Formula; Symmetry; Case; Method; Remark; Result
α-Fe; -; +3% (110) biaxial strain, out-of-plane dimension fixed; EAM (force field); -; "strain energy 26.29 meV per atom; avg. in-plane stress (+ = tension) 11.05 GPa"
lutetium niobium selenide LuNbSe4; C2/c; biaxial ε∥ = -0.5%, (001) plane; PET-OMat-S (machine-learned potential); -; "strain energy 0.275 meV per atom; avg. in-plane stress (+ = tension) -0.356 GPa"
nickel boride Ni2B; I4/mcm; [001]–[100] shear strain: +2.25%; PET-OMAD-S (machine-learned potential); -; "strain energy 1.214 meV per atom; shear stress σs 2.023 GPa"
beryllium zinc sulfide Be2Zn3S5; R3m; uniaxially strained by +2.4% along [0001], zero transverse strain; DFT-PBEsol; -; "strain energy 4.887 meV per atom; longitudinal stress in uniaxial tension (+) or compression (−) 3.950 GPa"
In2Al5As4Sb3; R3m; +1.5% uniaxial strain along [0001], other dimensions held; SOGGA; -; "strain energy 2.070 meV per atom; longitudinal stress in uniaxial tension (+) or compression (−) 1.660 GPa"
Zn3Se2Te; I-4m2; under uniaxial strain of +3% in the [100] direction; Stillinger-Weber (force field); -; "strain energy 6.328 meV per atom; longitudinal stress in uniaxial tension (+) or compression (−) 2.634 GPa"
Rh-Co compound RhCo7; P-6m2; biaxial ε∥ = +2.4%, (11-20) plane; PET-OMat-S (machine-learned potential); -; "strain energy 13.18 meV per atom; avg. in-plane stress (+ = tension) 7.704 GPa"
CsK2AsO4; I-42m; under uniaxial strain of -1% in the [110] direction; MACE-MPA-0 (machine-learned potential); -; "strain energy 0.105 meV per atom; longitudinal stress in uniaxial tension (+) or compression (−) -0.155 GPa"
CaCdNb4O12; C2/m; -1.5% uniaxial strain along [010], other dimensions held; DFT-PBEsol; -; "strain energy 2.777 meV per atom; longitudinal stress in uniaxial tension (+) or compression (−) -4.158 GPa"
Hg3GeO4; P1; biaxial ε∥ = +0.75%, (100) plane; rev-vdW-DF2; -; "strain energy 0.393 meV per atom; avg. in-plane stress (+ = tension) 0.666 GPa"
HfOS; P213; uniaxially strained by +3% along [001], zero transverse strain; PET-OMat-S (machine-learned potential); -; "strain energy 8.551 meV per atom; longitudinal stress in uniaxial tension (+) or compression (−) 5.850 GPa"
cubic TiAl3; -; biaxial ε∥ = +1.5%, (001) plane; MACE-MPA-0 (machine-learned potential); -; "strain energy 3.767 meV per atom; avg. in-plane stress (+ = tension) 2.514 GPa"
HfZrI4Cl2; C2; +2% (001) biaxial strain, out-of-plane dimension fixed; DFT (LDA); -; "strain energy 1.485 meV per atom; avg. in-plane stress (+ = tension) 0.444 GPa"
cadmium tin arsenide CdSnAs2; Ama2; biaxial ε∥ = -1.5%, (001) plane; PET-MAD-S 1.6 (machine-learned potential); -; "strain energy 2.403 meV per atom; avg. in-plane stress (+ = tension) -0.911 GPa"
Ga6PAs5; C2; +3% uniaxial strain along [100], other dimensions held; GFN1-xTB (tight binding); -; "strain energy 6.214 meV per atom; longitudinal stress in uniaxial tension (+) or compression (−) 2.726 GPa"
Rh-Co-Ni compound RhCo2Ni8; C2/m; biaxial ε∥ = -2.4%, (010) plane; DFT-PBEsol; doubtful; strain energy 12.86 meV per atom
CsRbNaYCl6; F-43m; biaxial ε∥ = -0.8%, (001) plane; DFT (LDA); -; "strain energy 0.900 meV per atom; avg. in-plane stress (+ = tension) -0.681 GPa"
Ga3PAsSb; P3m1; under uniaxial strain of +1% in the [0001] direction; PET-MAD-S 1.6 (machine-learned potential); -; "strain energy 0.811 meV per atom; longitudinal stress in uniaxial tension (+) or compression (−) 1.138 GPa"
titanium zirconium oxide TiZrO4; C2/m; uniaxially strained by +3% along [001], zero transverse strain; rigid-ion Morse (force field); -; "strain energy 9.207 meV per atom; longitudinal stress in uniaxial tension (+) or compression (−) 6.528 GPa"
Sc4P2SbAsO16; Immm; -1.2% uniaxial strain along [010]; SevenNet-l3i5 (machine-learned potential); -; "strain energy 1.689 meV per atom; longitudinal stress in uniaxial tension (+) or compression (−) -4.314 GPa"
Ge2SnSiO8; Pmmm; under uniaxial strain of -2% in the [001] direction; rigid-ion Morse (force field); -; "strain energy 6.197 meV per atom; longitudinal stress in uniaxial tension (+) or compression (−) -10.42 GPa"
ilmenite-type LiNbO3; R-3; under uniaxial strain of +2.25% in the [1-100] direction; PET-OMat-S (machine-learned potential); -; "strain energy 2.164 meV per atom; longitudinal stress in uniaxial tension (+) or compression (−) 2.623 GPa"
Ga3AlAs3Sb; R3m; biaxial ε∥ = +1.2%, (0001) plane; N12; -; "strain energy 2.729 meV per atom; avg. in-plane stress (+ = tension) 1.663 GPa"
rhodium zinc antimonide Rh3Zn2Sb; P-3m1; under uniaxial strain of -2.4% in the [11-20] direction; DFT (LDA); doubtful: the k-mesh, or the interpolation on it, may be too coarse; "strain energy -1.689 meV per atom; longitudinal stress in uniaxial tension (+) or compression (−) 0.059 GPa"